the relaxation of a second structure type (r²SCAN+rVV10) predicts that cadmium monoxide (CdO) in F-43m has a DFT band gap in the rock-salt structure of 0.08 eV.